First-principles data

Si on a Hf site at the (101) twin boundary of monoclinic HfO2, replacing Hf 3.3 Å from the boundary plane, charge state of 0, 0.82 nm² of boundary per solute
functional: DFT-r2SCAN
remark: not checked against measurements; the solute relaxes over 1 Å off that site
E_seg relative to a substitutional site in bulk HfO2 (negative if bound): -0.15 eV